First-principles data

Formula & Case & Functional & Remark & Result \\
\hline
bare cubic TaN(100), distorted & surface Ta atom (bonded to 5 N, and to Cl of the adsorbate; level with the adsorbate-free surface's top heavy atom) beside reacted Cl2 (split into 2 × Cl (on Ta)), coverage 0.65 per nm² & r²SCAN+rVV10 & the thin slab distorts; the surface is metastable, as it has a lower form; other products may be lower & length of the shortest tantalum–nitrogen bond 1.96 Å; longest Ta-N bond distance 2.77 Å; surface–adsorbate Ta–Cl bond length 2.35 Å \\
AlN(10$\bar{1}$0) with one NH$_{2}$ adsorbed at each top-layer Al site and one H at each top-layer N site & Cl atom (bonded to Hf; one of 4 alike) of intact adsorbed HfCl4, coverage 1.08 per nm² & HSE06 ΔSCF on r²SCAN+rVV10 geometries & its lab check passed, but had no case like this & Cl 2p3/2 core-level binding energy (CLBE, from the surface's pre-adsorption vacuum level, aligned to one measured peak) 202.47 eV \\
polar orthorhombic (Pca21) HfO2 & (101) film at -2% biaxial strain & DFT-r2SCAN & not checked against measurements & average low-frequency dielectric constant at constant strain 20.6; through-thickness static dielectric constant at fixed strain 21.4; mean electronic dielectric constant 4.72; clamped static relative permittivity along a (long axis) 18.7; clamped static relative permittivity along b 21.3; clamped static relative permittivity along the polar axis c 21.8 \\
BPSG (Si$_{28}$B$_{6}$P$_{4}$O$_{75}$ model, Si:B:P = 14:3:2) & one HF molecule, at one cell's bottleneck, centred 2.22 Å from the nearest atom of the undisturbed glass, closest contact H to O 2.35 Å & transition-state theory on r²SCAN+rVV10 & not checked against measurements; the glass is a bond-switching model; may hold only below about 10^1 Pa; for the intact gas, which may also react with the glass; uncertain by an order of magnitude or more; a real film may be far more permeable & log₁₀ gas permeability in mol·m/(m²·s·Pa), that cell, dilute limit, 25 °C -11.6 \\